Sc$_{2}$GeSe (Cmcm) / r2SCAN / bulk modulus B$_{0}$ 90 GPa
BaZr2O5 (C2/m) / r2SCAN / bulk modulus B$_{0}$ 126 GPa